DFT results

PbZn3SSe3 (Cm) / HSE06 / calculated lowest direct band-gap energy E_dir 2.566 eV